With ωB97M-V/SMD//B3LYP-D4, we obtain for the third transition state in the aqueous cleavage of the Si-C bond of SiF3-CH=CH2 (a cluster model of a low-k film, as made or after a plasma) by water (3 further explicit waters, in pure water, associative path; at this point: Si-O forms, Si-C breaks and 2 H transfers) a Wiberg bond index of the Si–C bond to the leaving group of 0.51, a net atomic charge of the silicon centre from intrinsic atomic orbitals of 1.97 e and an IAO charge on the leaving C of -0.65 e.
With optB86b-vdW, we obtain for a bilayer of GaSe-type GaInS2 (S-In-Ga-S from the bottom) on GaSe-type GaInS2 (S-Ga-In-S from the bottom) in AbbA BaaB stacking (site order: bottom to top, uppercase = anion) (remark: not checked against measurements) a valence band edge E_v relative to the vacuum above the top surface of -6.066 eV and a conduction band edge E_c relative to the vacuum level on the upper side of -4.564 eV.
With ωB97X-D3(BJ), we obtain for an intermediate of the gas-phase ligand exchange Hf(N(CH3)2)4 + AlCl3 → Hf(N(CH3)2)3Cl + Al(N(CH3)2)Cl2 (singlet spin state, old bonds retained alongside the new) an Al–N distance (bond formed in the reaction) of 1.89 Å and a MBO of the Al–N bond that forms in the reaction of 0.72.
Calculations on an O atom (bonded to 3 Ga; 2.75 Å from the defect) at interstitial H (charge +1; as a hydroxyl; nearest metals Ga at 2.3 Å, Ga at 2.4 Å, Ga at 2.7 Å, Ga at 2.7 Å and Ga at 3.0 Å) in amorphous Ga2O3 with LAK on r²SCAN geometries (remark: such values missed their lab check; a learned potential made the glass) yield a C_Q(¹⁷O) of 3.90 MHz.
Calculations on Ta at the coincidence interface of Rh(111) with bcc Ta(110) (most stable site, one solute atom per 0.75 nm², matched at 6:5 surface cells, rotated by 19.5°, Ta strained by -0.4% and -2.4%) with r2SCAN (remark: an idealized interface, with no sites tried inside the Ta) yield a closest Ta-Rh separation at the solute atom of 2.64 Å, a Q_Bader(Ta solute) of 1.61 e and a site volume of the Ta solute from Voronoi tessellation of 14.0 Å3.
Calculations on a single Mg atom adsorbed on Ag(100) with RPBE (remark: the same calculation in r2SCAN+rVV10 missed its lab check on barriers) yield a surface migration energy by the hopping mechanism, easiest direction of 0.347 eV and an energy barrier for the exchange mechanism with a surface atom of 0.320 eV.
With r2SCAN, we obtain for the carbon-lithium pair (C_O–Li_i) in quartz (silicon dioxide) (P3_221) (net magnetization 0 μB (q = +3), 1 μB (q = +2)) (remark: the same atoms are lower as another defect; one charge is never the lowest (negative U); the pair isn't bound at some charges; an unsure charge correction; such energies were too low in their lab check) a vertical transition energy for radiative electron capture, initial charge state +3 of 4.58 eV and a vertical photoionization energy for hole emission from charge state +3 of 2.02 eV.
Calculations on an O atom (bonded to 3 In and 1 Zn; 2.87 Å from the defect) at an O vacancy (charge +2; the missing O was bonded to 2 In, 1 Ga and 1 Zn; nearest metals Zn at 2.3 Å, In at 2.5 Å, In at 2.7 Å, Ga at 2.9 Å and In at 3.1 Å) in amorphous 3:1:1 indium-gallium-zinc oxide with r2SCAN (remark: such values missed their lab check; a learned potential made the glass) yield a C_Q(¹⁷O) of 1.50 MHz and a η_Q of 0.66.
With rev-vdW-DF2, we obtain for the reaction Rh(C2H4)2(Cp)* → Rh(cyclo[CCHCHCHCH])(C2H4)2* + H* on Rh(211) precovered with 11.2 H per nm² (periodic surface cell of 1.78 square nanometres) a transition-state C–H bond length for the bond being broken of 1.64 Å, an abs(ν_imag) at the TS, rigid slab of 737 1/cm, a net charge on the adsorbate at the saddle point (Bader partitioning) of -0.17 e and a zero-point vibrational energy correction to the forward reaction barrier of -0.14 eV.
Calculations on an O atom (neighbours Zn at 2.03 Å (which has 4 O), Zn at 2.06 Å (4 O), Zn at 2.11 Å (5 O), In at 2.38 Å (6 O)) in amorphous In-Zn mixed oxide with a molar In-to-Zn ratio of 1:2 (defect-free, melt-quenched sample 1, broadened by 1 eV, energy scale aligned to the experimental peak of ZnO) with r²SCAN with half a core hole (remark: such values missed their lab check; a learned potential made the glass) yield an oxygen K-edge XAS onset (0.25 Mb cross-section threshold) of 531.16 eV, an O K-edge absorption centroid position in the 528–548 eV window of 537.90 eV, an O K-edge XANES peak energy (peak 1 of 3) of 534.3 eV, an O K-edge absorption peak energy (2nd of 3 peaks) of 536.8 eV and a position of the 3rd of 3 oxygen K-edge X-ray absorption peaks of 544.4 eV.
Calculations on the sulfur-vacancy pair (S_O–V_O) in wurtzite zinc(II) oxide (P6_3mc) (net magnetization 0 μB (q = +2), 1 μB (q = +1), metastable geometry for q = +1) with DD-r²SCAN (remark: one charge is never the lowest (negative U); from an extrapolated curve; such barriers missed their lab check, and real ones can be far lower) yield a classical electron capture barrier at charge +2 from the configuration coordinate diagram of 0.02 eV, a Marcus barrier for conduction-band electron capture by the +2 charge state of 0.02 eV and a non-radiative hole-capture barrier by Marcus theory, starting from charge state +1 of 0.29 eV.
Calculations on the reaction of W(CH3O)Cl5 with CH3OH to form W(CH3O)2Cl4 and HCl in the gas phase with CCSD(T)//ωB97X-D3(BJ) (remark: the same calculation in ωB97M-V missed its lab check on transition metals' reaction enthalpies) yield an enthalpy of reaction at 298 K of -66.2 kJ/mol.
With r²SCAN+rVV10, we obtain for a stepped Cu(100) surface with a single Nb adatom at a close-packed step (remark: this method missed its lab check on barriers; the adatom is metastable, as it's lower once it enters or rearranges the surface; functionals disagree on its spin) a diffusion barrier for hops on the terrace above the step of 0.533 eV, a hop barrier for an adatom attached at the step's foot, moving along the step of 0.306 eV, a downhill hopping barrier across the step, from the upper edge of 1.135 eV, a ΔE_ES for the hopping mechanism, E_TS(descent) − E_TS(terrace) of 0.715 eV, a step-descent barrier by exchange, from the upper step edge of 0.379 eV and a Schwoebel barrier for exchange at the step edge (descent saddle less terrace saddle) of -0.041 eV.
With HSE06, we obtain for the germanium-carbon pair (Ge_Si–C_i) in diamond cubic silicon (Fd-3m) (net magnetization 1 μB (q = +1), 0 μB (q = 0)) (remark: such energies were too low in their lab check) a vertical transition energy for radiative electron capture, initial charge state +1 of 0.71 eV, a vertical photoionization energy for electron emission from charge state 0 of 0.92 eV, a vertical optical emission energy, defect to valence band, charge 0 before capture of 0.22 eV and a vertical photoionization energy for hole emission from charge state +1 of 0.43 eV.
With optB88-vdW//rev-vdW-DF2, we obtain for CN adsorbed on Ru/Si-terminated CsCl-type RuSi(110) precovered with 14.4 Si per nm² (periodic surface cell of 0.97 square nanometres) (remark: the same calculation in rev-vdW-DF2 missed its lab check on clean surfaces; the surface itself rearranges; an adsorbed state may be short-lived) a formation energy (gas-phase references: CH4, NH3, H2) of 2.39 eV and an adsorption energy penalty vs. the clean surface (positive = weaker binding) of -0.15 eV.
With B2GP-PLYP-D3(BJ)//ωB97X-D3(BJ), we obtain for the gas-phase dissociative electron attachment e⁻ + NiMe2(cod) → NiMe(cod)⁻ (rearranged) + CH3 (cod: 1,5-cyclooctadiene) (remark: not checked against measurements) a thermodynamic threshold (T = 0 K) of 1.12 eV.
With PBEsol on HSE06 geometries, we obtain for interstitial Pt in 4H-SiC (P63mc) (4H polytype, charge +1, spin 1/2, about C1 symmetry, nucleus: Pt with 3 C at 1.93 to 2.18 Å and 4 Si at 2.14 to 2.53 Å, part of the defect, 1.93 Å from the atom with the most spin) (remark: transition-metal guests' couplings missed their lab check; the orbital term is left out, and may be large) an anisotropic ¹⁹⁵Pt hyperfine coupling constant b (A∥ = a + 2b) of -85.4 MHz.
Calculations on Ga on Zr's site next to interstitial F in monoclinic ZrO2 (P21/c) (charge -1, spin 1/2, about C1 symmetry, nucleus: O with 1 O at 2.07 Å and 3 Zr at 2.22 to 2.27 Å, part of the defect and with the most spin) with HSE06 (remark: this charge is never the stable one) yield an integrated p spin density inside the atomic PAW sphere of 0.533 electrons.
Calculations on the aqueous equilibrium [Ge(C3H2O4)(OH)4]²⁻ + C3H4O4 ⇌ [Ge(C3H2O4)2(OH)2]²⁻ + 2 H2O (ligand, in any protonation state: malonate) with ωB97M-V/SMD//B3LYP-D4 with no outer waters (remark: not checked against measurements, and ωB97M-V/SMD's mean absolute error on binding constants is 9.3 log units) yield a base-10 logarithm of the equilibrium constant at 25 °C of 9.8 and a standard-state reaction Gibbs free energy (25 °C) of -56.1 kJ/mol.
With RPBE//rev-vdW-DF2, we obtain for the reaction Ru(cymene)(tmm)* → Ru(cyclo[C(C(CH3)2)CHCHC(CH3)CHCH])(tmm)* + H* on Ru(0001) precovered with 1.9 tmm per nm² (1.59 nm² cell, cymene: p-cymene, tmm: trimethylenemethane) (remark: the barrier may be too high, as the path starts above the reactants' lowest state; the reactant is unbound in this method, so this means little) an energy barrier for the surface reaction from the adsorbed initial state of 3.11 eV.
With PBEsol on HSE06 geometries, we obtain for chromium replacing tin (Cr_Sn) in cassiterite (stannic oxide) (charge -1, spin 3/2, about D2h symmetry, nucleus: Sn with 6 O at 2.04 to 2.09 Å, 3.68 Å from the atom with the most spin, mean of 4 alike) (remark: not a gapped ground state in this method; the isotropic part lacks core polarization) a ¹¹⁹Sn isotropic hyperfine parameter of -122 MHz and an axial component b of the tin-119 hyperfine tensor (A∥ = A_iso + 2b) of -1.09 MHz.
Calculations on Na on Sn's site next to a vacancy of O in alpha-SnO (P4/nmm) (charge +1, atom: Na with 3 O at 2.27 to 2.31 Å, part of the defect) with r²SCAN ΔSCF (remark: such values missed their lab check, which had only other elements) yield a Na 1s BE shift referenced to the sodium-on-tin defect with charge -1 of 0.76 eV, an initial-state Na 1s binding-energy shift with respect to the Na_Sn defect with charge -1 of 0.87 eV and a core-hole screening contribution to the Na 1s binding-energy shift with respect to substitutional Na_Sn with charge -1 of -0.11 eV.
With PW6B95-D3(BJ)//ωB97X-D3(BJ), we obtain for the insertion AlF3(g) + SiHCl(g) → Al(SiHClF)F2(g) (remark: the same calculation in ωB97M-V missed its lab check on activation energies) an enthalpy barrier at 298 K with respect to the free reactants on the singlet potential energy surface of -79.1 kJ/mol.
With RPBE on r²SCAN+rVV10 geometries, we obtain for a shorted capacitor of polar (Pca21) Hf0.5Zr0.5O2 (111) between Ru(0001) electrodes (6 cation planes thick, ordered alloy, hcp Ru strained to fit the film, abrupt single-domain model, polarization counted from cubic fluorite, with Nb in place of the metal of the electrode's first plane at its top interface, polarized away from the top interface) (remark: the same calculation in HSE06 missed its lab check) a conduction-band offset from the electrode Fermi level (P away from the interface) of 0.84 eV, a conduction-band offset from the electrode Fermi level (P toward the interface) of 1.80 eV, an E_F − E_V at the interface that the polarisation points away from of 3.31 eV and a hole barrier height for polarization directed toward the interface of 2.35 eV.
Calculations on CO2 on fluorinated bixbyite In2O3(111) (3.4 bridging F/nm²) (0.56 intact molecules per nm²) with r²SCAN+rVV10 (remark: not checked against measurements; a bond of the surface opens) yield an adsorption energy (negative if bound) of -0.54 eV.
With DD-PBE0 on r²SCAN geometries, we obtain for interstitial Rh in amorphous SiBCN containing 8% H (averaged over the lowest-energy site in each cell) (remark: not checked against measurements; the glass is a bond-switching model; the guest binds to a flaw of the glass in some cells; charge or spin leaves the guest in some cells) an E(-1/+1) - E_VBM of 2.36 eV.
Calculations on one CH4 molecule in amorphous GeS2 (at one cell's bottleneck, centred 2.3 Å from the nearest atom of the undisturbed glass, closest contact H to S 2.63 Å, at the transition state) with r²SCAN+rVV10 (remark: a learned potential made the glass; the top is approximate, as no saddle converged) yield a harmonic vibrational frequency of the guest's highest mode with the glass atoms frozen of 3160 1/cm, a 2nd highest guest harmonic frequency in the frozen-host approximation of 3130 1/cm, a 3rd highest harmonic vibrational wavenumber of the guest in the rigid glass of 3130 1/cm, a harmonic wavenumber ν̃ of the 4th highest guest mode in a rigid glass matrix of 3010 1/cm, a harmonic wavenumber ν̃ of the 5th highest guest mode in a rigid glass matrix of 1530 1/cm and a harmonic wavenumber ν̃ of the 6th highest guest mode in a rigid glass matrix of 1520 1/cm.
Calculations on Mg diffusion along the Σ5 (310)[001] symmetric tilt grain boundary in fcc Al with PBEsol (remark: the same calculation in r2SCAN missed its lab check) yield an excess energy of Mg on a substitutional site over the most favorable Mg configuration there of 0.00 eV, a ΔE(Mg_Al–V_Al) vs. the lowest-energy Mg configuration there of 0.61 eV and a Mg interstitial(cy) energy relative to the Mg ground-state configuration there of 0.37 eV.
Calculations on Si on Ga's site next to interstitial H in zinc-blende GaAs (F-43m) (charge +1, spin 1/2, about C3v symmetry, nucleus: As with 1 H at 1.86 Å and 3 Ga at 2.43 Å, with the most spin) with HSE06 (remark: this charge is never the stable one) yield an eQV_zz/h at the ⁷⁵As nucleus of 106 MHz, a quadrupolar asymmetry parameter η_Q of 0.00, a spin density integrated over the atom's Voronoi cell of 0.467 electrons, a s-projected spin magnetization within the atom's PAW sphere of 0.012 electrons, an integrated p spin density inside the atomic PAW sphere of 0.287 electrons and an atomic d spin population ρ_d (PAW sphere) of -0.001 electrons.
Calculations on the second intermediate species formed when an aqueous H2PO4⁻ ion breaks the tantalum–oxygen bond of the Ta2O5 model compound TaO(OH)2-OTaO(OH)2 (3 further explicit waters, etchant at 1 mol/L, a path on which the metal first binds the new group; at this point: with the bond whole and a new group other than water on the metal) with ωB97M-V/SMD//B3LYP-D4 yield a Wiberg bond index of the Ta–O bond to the leaving group of 0.46.
Calculations on the reaction O-H* + Ti(NMe2)4 → O-Ti(NMe2)3* + HNMe2 (first ligand exchange) on AlN(10-10) with adsorbed OH (one per top Al) and H (one per top N) (0.93 nm² simulation cell) with RPBE//r²SCAN+rVV10 (remark: not checked against measurements; other bonds change too) yield a reaction energy with both reactants and products at infinite separation of -0.13 eV, a reaction energy from separated reactants to adsorbed products, before desorption of 0.95 eV and a ΔE_des of the gaseous product of -1.08 eV.
Calculations on an O vacancy with added 2 H near the interface of amorphous ZrO2 on amorphous Al2O3 (0.1 Å into the amorphous Al2O3 from interface 1) with HISS (remark: one site in one model; the defect moves or rebonds away from this site; not checked against measurements) yield an E_bind(2 H) referenced to free atoms, positive for binding, q = +1 for both initial and final states of 3.38 eV.